Simulation summary

1. the reaction cyclo[CCH2CH2CHCHCH2CH2CH]* → cyclo[CCH2CH2CHCHCH2CHCH]* + H* on Rh(100): harmonic transition-state theory on optB88-vdW//rev-vdW-DF2 (remark: the same calculation in rev-vdW-DF2 missed its lab check on barriers) log10 of the forward rate constant in s⁻¹ at 200 °C 12.0, log10 of the forward rate constant in s⁻¹ at 300 °C 12.2, log10 of the forward rate constant in s⁻¹ at 400 °C 12.3, log10 kb (s⁻¹ per site, unit coverages) at 300 °C 6.6
2. cleavage of hydrogen from surface-bound CHOH, with COH and H both staying adsorbed, on NiAl(100) terminated by aluminum: harmonic transition-state theory on r2SCAN+rVV10//rev-vdW-DF2 (remark: the same calculation in rev-vdW-DF2 missed its lab check on barriers) log10 of the forward rate constant in s⁻¹ at 200 °C -0.7, log10 of the forward rate constant in s⁻¹ at 300 °C 1.8, log10 of the forward rate constant in s⁻¹ at 400 °C 3.6, log10 kb (s⁻¹ per site, unit coverages) at 300 °C 3.5
3. the reaction cyclo[C(CO)CHCHCHCH]* → cyclo[CCHCHCHCH]* + CO* on Ir(100): harmonic transition-state theory on RPBE//rev-vdW-DF2 log10 of the forward rate constant in s⁻¹ at 200 °C 6.9, log10 of the forward rate constant in s⁻¹ at 300 °C 8.1, log10 of the forward rate constant in s⁻¹ at 400 °C 8.9, log10 kb (s⁻¹ per site, unit coverages) at 300 °C 1.6, reactive sticking coefficient at 300 °C (log10) 0.0
4. reaction MoCp2* → Mo(Cp)* + (Cp)* on Mo/Si-terminated tetragonal MoSi2(110): harmonic transition-state theory on rev-vdW-DF2 (remark: this method missed its lab check on barriers) log10 of the forward rate constant in s⁻¹ at 200 °C 6.2, log10 of the forward rate constant in s⁻¹ at 300 °C 7.5, log10 of the forward rate constant in s⁻¹ at 400 °C 8.4, log10 kb (s⁻¹ per site, unit coverages) at 300 °C 8.2
5. bond scission of adsorbed SiCl₂N(CH₃)₂ that gives N(CH₃)₂* and SiCl₂* on the Si-terminated (110) surface of Mo₅Si₃: harmonic transition-state theory on r2SCAN+rVV10//rev-vdW-DF2 (remark: the same calculation in rev-vdW-DF2 missed its lab check on barriers) log10 of the forward rate constant in s⁻¹ at 200 °C 7.1, log10 of the forward rate constant in s⁻¹ at 300 °C 8.3, log10 of the forward rate constant in s⁻¹ at 400 °C 9.2, log10 kb (s⁻¹ per site, unit coverages) at 300 °C 2.8
6. TiCl₄* + H* -> TiCl₃* + HCl* on Si/Ti-terminated Ti₅Si₃ (0001): harmonic transition-state theory on r2SCAN+rVV10//rev-vdW-DF2 (remark: the same calculation in rev-vdW-DF2 missed its lab check on barriers; run without spin, with rev-vdW-DF2's change with spin added; the program warned about an electronic state; a much lower path may exist; the path's real top is probably higher; only an estimate, as no saddle converged) common logarithm of the rate constant of the forward reaction in s⁻¹ per site, at 200 °C and unit coverages -15.1, common logarithm of the rate constant of the forward reaction in s⁻¹ per site, at 300 °C and unit coverages -10.0, common logarithm of the rate constant of the forward reaction in s⁻¹ per site, at 400 °C and unit coverages -6.4, log10 kb (s⁻¹ per site, unit coverages) at 300 °C 1.9
7. reaction Mo(CH2CHCH2)Cp(CO)2* → Mo(CH2CHCH2)(CO)2* + (Cp)* on Mo(321) precovered with 10.8 NH per nm², 1.67 nm² cell: harmonic transition-state theory on r2SCAN+rVV10//rev-vdW-DF2 (remark: the same calculation in rev-vdW-DF2 missed its lab check on clean surfaces' barriers; an adsorbed state may be short-lived; it may split as it lands; the path may rise further; only an estimate, as no saddle converged; may be too fast, as any rise to the separated fragments isn't counted) log10 of the forward rate constant in s⁻¹ at 200 °C -7.6, log10 of the forward rate constant in s⁻¹ at 300 °C -4.1, log10 of the forward rate constant in s⁻¹ at 400 °C -1.6
8. reaction SiHCl3* → SiCl3* + H* on Si-terminated IrSi(011) (axes b < a < c) precovered with 3.8 PF3 per nm², 1.57 nm² cell: harmonic transition-state theory on rev-vdW-DF2 (remark: this method missed its lab check on clean surfaces' barriers; may be too fast, as any rise to the separated fragments isn't counted) log10 of the forward rate constant in s⁻¹ at 200 °C 8.0, log10 of the forward rate constant in s⁻¹ at 300 °C 8.6, log10 of the forward rate constant in s⁻¹ at 400 °C 9.0, log10(reaction probability per collision from the gas) at 300 °C, site blocking by the layer ignored -4.8
9. the reaction Al(dmap)(CH3)2* → Al(dmap)(CH3)* + CH3* on Al-terminated θ-CuAl2(001) precovered with 3.3 dmap per nm², 1.83 nm² cell, dmap: 1-dimethylamino-2-propoxide: harmonic transition-state theory on RPBE//rev-vdW-DF2 (remark: the surface itself rearranges; the layer rearranges into a higher form than its reference, and a lower one may exist; the reactant is unbound in this method, so this means little) log10 of the forward rate constant in s⁻¹ at 200 °C -27.1, log10 of the forward rate constant in s⁻¹ at 300 °C -20.6, log10 of the forward rate constant in s⁻¹ at 400 °C -16.0
10. dissociation of adsorbed Al(CH₃)₂ into adsorbed Al(CH₃) and CH₃ on the Al/Rh-terminated RhAl(110) surface bearing 8.9 C atoms per nm², 1.01 nm² cell: harmonic transition-state theory on r2SCAN+rVV10//rev-vdW-DF2 (remark: the same calculation in rev-vdW-DF2 missed its lab check on clean surfaces' barriers; the surface itself rearranges; the layer rearranges into a lower form than its reference; the layer has a lower arrangement that the search missed; counts from the reactant's rearranged layer; the top may be too high, as its layer is in a higher form than the reactant's; may include a further rebuilding of the surface; the layer is metastable; no saddle, and the path may rise further) log10 of the forward rate constant in s⁻¹ at 200 °C 8.4, log10 of the forward rate constant in s⁻¹ at 300 °C 9.3, log10 of the forward rate constant in s⁻¹ at 400 °C 10.0, log10 kb (s⁻¹ per site, unit coverages) at 300 °C 4.7
11. scission of surface-bound HfH(NH) into surface-bound HfH and NH on the Hf/N termination of HfN(100): harmonic transition-state theory on rev-vdW-DF2 (remark: this method missed its lab check on barriers) log10 of the forward rate constant in s⁻¹ at 200 °C -12.6, log10 of the forward rate constant in s⁻¹ at 300 °C -8.2, log10 of the forward rate constant in s⁻¹ at 400 °C -5.1, log10 kb (s⁻¹ per site, unit coverages) at 300 °C 11.3
12. CHCHC* → CHC* + CH* step on Al-terminated D0₂₃ ZrAl₃(110): harmonic transition-state theory on optB88-vdW//rev-vdW-DF2 (remark: the same calculation in rev-vdW-DF2 missed its lab check on barriers) log10 of the forward rate constant in s⁻¹ at 200 °C -0.2, log10 of the forward rate constant in s⁻¹ at 300 °C 2.2, log10 of the forward rate constant in s⁻¹ at 400 °C 3.9, log10 kb (s⁻¹ per site, unit coverages) at 300 °C 5.2
13. reaction cyclo[C(CH3)(NCH3)N(CH3)SiH2]* → SiH2N(C(CH3)(NCH3))(CH3)* on Ni/Si-terminated NiSi(010) (axes b < a < c): harmonic transition-state theory on RPBE//rev-vdW-DF2 (remark: a bond is so stretched that an adsorbate may be little more than its pieces; the barrier may be far too high, as the path may not begin at the reactant's lowest pose; the path may not begin at the reactant's pose) log10 of the forward rate constant in s⁻¹ at 200 °C 10.0, log10 of the forward rate constant in s⁻¹ at 300 °C 10.6, log10 of the forward rate constant in s⁻¹ at 400 °C 11.0
14. reaction Ni(CH2CHCH2)(Cp)* + H* → Ni(CH2CHCH2)* + CpH* on Ni-terminated δ-Ni2Si(100) (axes b < a < c): harmonic transition-state theory on r2SCAN+rVV10//rev-vdW-DF2 (remark: the same calculation in rev-vdW-DF2 missed its lab check on barriers; an adsorbate's ring lies on the surface, and has nearly left its metal) common logarithm of the rate constant of the forward reaction in s⁻¹ per site, at 200 °C and unit coverages 6.2, common logarithm of the rate constant of the forward reaction in s⁻¹ per site, at 300 °C and unit coverages 7.3, common logarithm of the rate constant of the forward reaction in s⁻¹ per site, at 400 °C and unit coverages 8.1
15. the reaction RuCl4* + AlH2* → AlH2Cl* + RuCl3* on Al/Ru-terminated RuAl(110): harmonic transition-state theory on rev-vdW-DF2 (remark: this method missed its lab check on barriers; further bonds break past the saddle) common logarithm of the rate constant of the forward reaction in s⁻¹ per site, at 200 °C and unit coverages 4.4, common logarithm of the rate constant of the forward reaction in s⁻¹ per site, at 300 °C and unit coverages 5.9, common logarithm of the rate constant of the forward reaction in s⁻¹ per site, at 400 °C and unit coverages 6.9, log10 kb (s⁻¹ per site, unit coverages) at 300 °C 0.4
16. bond scission of adsorbed COOH that gives CO* and OH* on the Al-terminated (101̄1) surface of Ni₂Al₃: harmonic transition-state theory on rev-vdW-DF2 (remark: this method missed its lab check on barriers) log10 of the forward rate constant in s⁻¹ at 200 °C 6.8, log10 of the forward rate constant in s⁻¹ at 300 °C 7.9, log10 of the forward rate constant in s⁻¹ at 400 °C 8.6, log10 kb (s⁻¹ per site, unit coverages) at 300 °C -1.2
17. H transfer to the surface (SiH₂I₂* → SiHI₂* + H*) on the Si-terminated TaSi₂(101̄2) slab with a preadsorbed Cl layer of 9.2 atoms nm⁻², 1.53 nm² cell: harmonic transition-state theory on RPBE//rev-vdW-DF2 (remark: the surface itself rearranges; the layer rearranges into a lower form than its reference; it may split as it lands; the layer has a lower arrangement that the search missed; counts from the reactant's rearranged layer; the top may be too high, as its layer is in a higher form than the reactant's; may include a further rebuilding of the surface; the layer is metastable; the reactant is unbound in this method, so this means little) log10 of the forward rate constant in s⁻¹ at 200 °C -19.1, log10 of the forward rate constant in s⁻¹ at 300 °C -13.5, log10 of the forward rate constant in s⁻¹ at 400 °C -9.6
18. Ta(CH₃)NCl₂* dissociation into TaNCl₂* + CH₃* on the nitrogen-terminated (101̄1) surface of ε-TaN: harmonic transition-state theory on optB88-vdW//rev-vdW-DF2 (remark: the same calculation in rev-vdW-DF2 missed its lab check on barriers; an earlier saddle may be higher) log10 of the forward rate constant in s⁻¹ at 200 °C 6.8, log10 of the forward rate constant in s⁻¹ at 300 °C 7.8, log10 of the forward rate constant in s⁻¹ at 400 °C 8.5, log10 kb (s⁻¹ per site, unit coverages) at 300 °C 2.9
19. cleavage of SiH₃CH₃* into SiH₂CH₃* and H* on CsCl-structured RuSi(110) with Ru/Si termination and 14.4 preadsorbed Si per nm², 0.97 nm² cell: harmonic transition-state theory on optB88-vdW//rev-vdW-DF2 (remark: the same calculation in rev-vdW-DF2 missed its lab check on clean surfaces' barriers) log10 of the forward rate constant in s⁻¹ at 200 °C 3.3, log10 of the forward rate constant in s⁻¹ at 300 °C 4.6, log10 of the forward rate constant in s⁻¹ at 400 °C 5.6, reactive sticking coefficient at 300 °C (log10) -7.1
20. reaction SiH2I2* → SiH2I* + I* on Si-terminated PtSi(011) (axes b < a < c) precovered with 6.3 I per nm², 1.58 nm² cell: harmonic transition-state theory on optB88-vdW//rev-vdW-DF2 (remark: the same calculation in rev-vdW-DF2 missed its lab check on clean surfaces' barriers; the surface itself rearranges; the barrier may be too high, as the path starts above the reactants' lowest state; the layer rearranges into a higher form than its reference, and a lower one may exist) log10 of the forward rate constant in s⁻¹ at 200 °C -6.2, log10 of the forward rate constant in s⁻¹ at 300 °C -3.0, log10 of the forward rate constant in s⁻¹ at 400 °C -0.8, log10 kb (s⁻¹ per site, unit coverages) at 300 °C 6.3
21. reaction Ru(Me-amd)2(CO)2* → Ru(CH3NC(CH3)NCH2)(Me-amd)(CO)2* + H* on Ru(0001) precovered with 1.3 Me-amd per nm², 1.59 nm² cell, Me-amd: N,N'-dimethylacetamidinate: harmonic transition-state theory on rev-vdW-DF2 (remark: this method missed its lab check on clean surfaces' barriers; the search may have missed a lower arrangement of the layer; may be too fast, as any rise to the separated fragments isn't counted) log10 of the forward rate constant in s⁻¹ at 200 °C 9.6, log10 of the forward rate constant in s⁻¹ at 300 °C 10.2, log10 of the forward rate constant in s⁻¹ at 400 °C 10.6, log10(reaction probability per collision from the gas) at 300 °C, site blocking by the layer ignored 0.0
22. the reaction CH2CHCHC* → CHCHCHC* + H* on Pt(111): harmonic transition-state theory on rev-vdW-DF2 (remark: this method missed its lab check on barriers) log10 of the forward rate constant in s⁻¹ at 200 °C 5.9, log10 of the forward rate constant in s⁻¹ at 300 °C 7.3, log10 of the forward rate constant in s⁻¹ at 400 °C 8.3, log10 kb (s⁻¹ per site, unit coverages) at 300 °C 7.6
23. Al(C₂H₅)₂Cl* → Al(C₂H₅)₂* + Cl* on η2-CuAl(001) (Al/Cu-terminated, axis convention b < c < a): harmonic transition-state theory on RPBE//rev-vdW-DF2 log10 of the forward rate constant in s⁻¹ at 200 °C 7.2, log10 of the forward rate constant in s⁻¹ at 300 °C 8.2, log10 of the forward rate constant in s⁻¹ at 400 °C 8.9, log10 kb (s⁻¹ per site, unit coverages) at 300 °C 8.9, reactive sticking coefficient at 300 °C (log10) -4.0
24. scission of surface-bound SiH₃CH₃ into surface-bound CH₃ and SiH₃ on the Co/Si termination of CoSi₂(110): harmonic transition-state theory on RPBE//rev-vdW-DF2 (remark: it probably has a faster way to split; only an estimate, as no saddle converged; the reactant is unbound in this method, so this means little) log10 of the forward rate constant in s⁻¹ at 200 °C 1.4, log10 of the forward rate constant in s⁻¹ at 300 °C 3.0, log10 of the forward rate constant in s⁻¹ at 400 °C 4.1
25. Cl transfer to the surface (SiH₃Cl* → SiH₃* + Cl*) on the Si-terminated NbSi₂(101̄2) slab with a preadsorbed Br layer of 6.5 atoms nm⁻², 1.53 nm² cell: harmonic transition-state theory on r2SCAN+rVV10//rev-vdW-DF2 (remark: the same calculation in rev-vdW-DF2 missed its lab check on clean surfaces' barriers; the surface itself rearranges; only an estimate, as no saddle converged) log10 of the forward rate constant in s⁻¹ at 200 °C -0.5, log10 of the forward rate constant in s⁻¹ at 300 °C 1.4, log10 of the forward rate constant in s⁻¹ at 400 °C 2.8, log10 kb (s⁻¹ per site, unit coverages) at 300 °C 4.6, log10(reaction probability per collision from the gas) at 300 °C, site blocking by the layer ignored -11.5
26. the reaction Al(CH3)3* → Al(CH3)2* + CH3* on Al-terminated Al3Ta(110) precovered with 3.6 N(CH3)2 per nm², 1.4 nm² cell: harmonic transition-state theory on rev-vdW-DF2 (remark: this method missed its lab check on clean surfaces' barriers; it may split as it lands; the saddle has no imaginary mode on a rigid slab; the layer rearranges into a higher form than its reference, and a lower one may exist; the barrier may be too low, as DFT didn't follow the whole path; the saddle is mainly another motion than the bond's breaking) log10 of the forward rate constant in s⁻¹ at 200 °C 0.9, log10 of the forward rate constant in s⁻¹ at 300 °C 2.4, log10 of the forward rate constant in s⁻¹ at 400 °C 3.5
27. the reaction CH3NH* → CH2NH* + H* on Si-terminated HfSi(210) (axes b < c < a): harmonic transition-state theory on r2SCAN+rVV10//rev-vdW-DF2 (remark: the same calculation in rev-vdW-DF2 missed its lab check on barriers) log10 of the forward rate constant in s⁻¹ at 200 °C 4.2, log10 of the forward rate constant in s⁻¹ at 300 °C 5.8, log10 of the forward rate constant in s⁻¹ at 400 °C 6.9, log10 kb (s⁻¹ per site, unit coverages) at 300 °C 6.5
28. the reaction TiCpCl3* → TiCpCl2* + Cl* on Al-terminated Al3Ti(110) precovered with 17.1 H per nm², 1.4 nm² cell: harmonic transition-state theory on r2SCAN+rVV10//rev-vdW-DF2 (remark: the same calculation in rev-vdW-DF2 missed its lab check on clean surfaces' barriers; the layer rearranges into a higher form than its reference, and a lower one may exist; the search may have missed a lower arrangement of the layer; may be too fast, as any rise to the separated fragments isn't counted) log10 of the forward rate constant in s⁻¹ at 200 °C 10.2, log10 of the forward rate constant in s⁻¹ at 300 °C 10.6, log10 of the forward rate constant in s⁻¹ at 400 °C 10.9
29. surface step SiH₄* + F* → SiH₃* + HF* on the Si-terminated Mo₃Si(110) surface carrying 17.7 preadsorbed F per nm², 1.35 nm² cell: harmonic transition-state theory on r2SCAN+rVV10//rev-vdW-DF2 (remark: the same calculation in rev-vdW-DF2 missed its lab check on clean surfaces' barriers; the surface itself rearranges; it may split as it lands; the layer rearranges into a higher form than its reference, and a lower one may exist; only an estimate, as no saddle converged) common logarithm of the rate constant of the forward reaction in s⁻¹ per site, at 200 °C and unit coverages -16.7, common logarithm of the rate constant of the forward reaction in s⁻¹ per site, at 300 °C and unit coverages -11.7, common logarithm of the rate constant of the forward reaction in s⁻¹ per site, at 400 °C and unit coverages -8.1